DFT results

crystal & space group & case & method & remark & result \\
\hline
ZrSi$_{5}$N$_{8}$ & Pm & - & DFT-PBE & - & ΔE$_{f}$ -1.03 eV/atom \\
GeBi$_{2}$Se$_{2}$Te$_{2}$ & Imm2 & - & PET-OMat-S (machine-learned potential) & - & min. optical phonon freq. at Γ (imag. as negative) -89.49 cm^-1 \\
Cd2BiTaO6 & R-3 & -2% biaxial strain in the (0001) plane & HSE06@PBE & - & calculated smallest valence-to-conduction band gap at the same k-point 3.291 eV \\
CoCuAl & I4mm & - & revPBE & - & ⟨v$_{F}$⟩ 3.745 10⁵ m/s \\
CsCl-type PdIn & - & -1% axial strain in the [110] direction & MACE-MPA-0 (machine-learned potential) & - & elastic strain energy 0.334 meV per atom; uniaxial stress (+ tensile, − compressive) -0.595 GPa \\
Sb$_{2}$STe$_{2}$ & - & two-dimensional structure, strained +1.5% along both in-plane axes & PBE+D3 & without LO-TO splitting & highest optical phonon frequency at Γ 214 cm^-1 \\
lanthanum tantalate (LaTaO$_{4}$) & P2/c & +1% strain along the [001] axis, no transverse cell relaxation & r2SCAN+rVV10 & - & m$_{e}$* 1.63 m0 \\
Sr$_{2}$ScVO$_{5}$ & Ima2 & - & PBE+U & - & a-axis length 15.54 Å; lattice constant b 5.992 Å; cell parameter along the c axis 5.774 Å \\
SnGe$_{5}$N$_{8}$ & R$\bar{3}$m & - & r2SCAN+rVV10 & - & m$_{e}$* 0.19 m0 \\
TiSn3S7Te & R3m & +1.5% biaxial strain in the (0001) plane & DFT-PBE & - & elastic strain energy 2.039 meV per atom; mean biaxial stress (tension positive) 0.918 GPa \\
tetragonal thallium indium ditelluride & I4/mcm & - & SevenNet-l3i5 (machine-learned potential) & - & min. optical phonon freq. at Γ (imag. as negative) 11.07 cm^-1 \\
HfTiNb$_{2}$O$_{8}$ & C222 & - & MACE-MPA-0 (machine-learned potential) & - & shear modulus (VRH average) 33.09 GPa; VRH Young's modulus 91.79 GPa \\